We ran DFT (PBEsol) on the neutral V_S defect (next to 6 Sc) in YSc3C2S2 [P3m1] (supercell size: 32 atoms, reference: pure elements) and found that its formation energy is 4.11 eV.
We ran HSE06 hybrid DFT on the Sr_Ba defect in BaZnGa [P63/mmc] (substituted fraction x = 1/8) and found that its substitution energy is -0.01 eV.
We ran mBEEF on YTeBr [Pmmn] (remark: doubtful: it includes the strain energy of another functional's geometry) and found that its ΔEf is -1.90 eV atom⁻¹.
We ran MVS on the (11-20) face of strontium nitride hydride (Sr2NH) [R-3m] (13.2 Å thick film) and found that its VBM depth below vacuum is 2.38 eV.